First-principles data

hexagonal Ba2AgCuP2 (P-6m2, no. 187) by hybrid DFT (HSE06) (remark: without LO-TO splitting) → highest phonon wavenumber at q = 0 (without LO–TO splitting) 250 cm^-1
rhombohedral Cd2Mg2S3Te (R3m, no. 160) by DFT-PBEsol → average volume per atom 25.8 A^3/atom
hexagonal molybdenum phosphide by HISS → average DOS within approximately ±0.2 eV of the Fermi level 0.270 states/eV per atom, Fermi velocity averaged over the Fermi surface 8.314 10⁵ m/s
orthorhombic RbCa2Cl5 (Immm, no. 71) by DFT-PBEsol → heat of formation -2.36 eV per atom
tetragonal MgZn4Se2Te3 (I-4m2, no. 119), -1.2% uniaxial strain along [001] by HISS+SOC → calculated lowest direct band-gap energy E_dir 2.181 eV
orthorhombic Ru4Al3Sn (Pmmm, no. 47) by HISS+SOC → calculated band-gap energy 0.00 eV
orthorhombic AlBAsSb (Pmm2, no. 25), -1% biaxial strain in the (001) plane by DFT-PBEsol (remark: without LO-TO splitting) → highest phonon wavenumber at q = 0 (without LO–TO splitting) 562 cm^-1
Ge4AsP3 (I4mm) by DFT (LDA) → average volume per atom 17.7 A^3/atom
TaHfWMo (F-43m), on the lattice of TaNbWMo by DFT (LDA) → average DOS within approximately ±0.2 eV of the Fermi level 1.015 states/eV per atom, Fermi velocity averaged over the Fermi surface 6.067 10⁵ m/s
Cu3Ir4Ge2 (P-3m1) by DFT-PBEsol → average DOS within approximately ±0.2 eV of the Fermi level 0.538 states/eV per atom
AuInGeO4 (I-4), on the lattice of AgInGeO4 by DFT-PBEsol → softest optical mode frequency at q = 0 (negative if unstable) -82.54 cm^-1
tetragonal HgMnPd (P4/nmm, no. 129) by SevenNet-l3i5 (machine-learned potential) (remark: not the ground state; doubtful: it relaxed to a cell whose proportions differ from the given one's by over 8%) → Hill shear modulus 39.18 GPa, E_Hill 109.6 GPa, elastic stiffness coefficient c11 250.8 GPa, elastic stiffness coefficient c12 173.1 GPa, elastic stiffness coefficient c13 137.5 GPa, elastic stiffness coefficient c33 237.5 GPa
tetragonal NaMg4PAs2 (P4/mmm, no. 123) by PET-MAD-S 1.6+D3(BJ) (machine-learned potential) → average volume per atom 22.8 A^3/atom
monoclinic Zr6AlGa2C3 (C2/m, no. 12) by hybrid DFT (HSE06) → average volume per atom 16.9 A^3/atom
MnPd5 (P-62m) by r2SCAN+rVV10 (remark: not the ground state) → average volume per atom 14.8 A^3/atom
LaInGe2 (P-3m1) by MACE-MPA-0 (machine-learned potential) → average volume per atom 25.5 A^3/atom
orthorhombic YSc2InN4 (Pmm2, no. 25), +2% biaxial strain in the (010) plane, other dimensions held by optPBE-vdW → E(ε) − E(0) 11.96 meV/atom, average in-plane stress (tensile positive) 7.214 GPa
PdPt7Si4 (I-42m) by DFT-PBEsol → unit-cell parameter a 5.558 Å, unit-cell parameter c 11.86 Å, density 14.37 g/cm³, average nearest-neighbor distance 2.459 Å
orthorhombic MgHfN2 (Pnma, no. 62) by DFT-PBEsol (remark: without LO-TO splitting) → highest phonon wavenumber at q = 0 (without LO–TO splitting) 747 cm^-1
orthorhombic Co6Zn3Si2Ge (Cmmm, no. 65), +2% biaxial strain in the (001) plane by DFT (r2SCAN) → average volume per atom 11.2 A^3/atom
rhombohedral Sr3Zn3BiAs2H3 (R3, no. 146), at 7.5 GPa by hybrid DFT (HSE06) → calculated lowest direct band-gap energy E_dir 2.123 eV
rhombohedral ordered Ba0.8Ca0.2Se (R-3m, no. 166), on the lattice of Ba4CaTe5 by r2SCANh → calculated band-gap energy 3.08 eV
tetragonal Ag2MgGeTe4 (I-4, no. 82) by DFT (r2SCAN) → elastic stiffness coefficient c13 36.54 GPa, elastic stiffness coefficient c33 52.68 GPa, elastic stiffness coefficient c44 19.10 GPa, Poisson's ratio from the Hill-averaged bulk and shear moduli 0.351, polycrystalline P-wave velocity 3.358 km s⁻¹, speed of sound (shear waves, polycrystal) 1.611 km s⁻¹
Ba2SrZn (Cmm2) by hybrid DFT (HSE06) → average volume per atom 48.2 A^3/atom